Calculated properties

With GGA-PBEsol, we obtain for In(001) surface (I4/mmm, no. 139) (d_slab = 13.6 Å) a DOS within ~0.2 eV of E_F of 0.433 states/eV per atom.

With SevenNet-0 (machine-learned potential), we obtain for a neutral Cd vacancy defect (site 1 of 3) in ordered Cd₀.₅Zn₀.₅S₀.₅Se₀.₅ (P3m1, no. 156) (vs. pure elements, 36 atoms/cell) an energy of formation of 2.24 eV.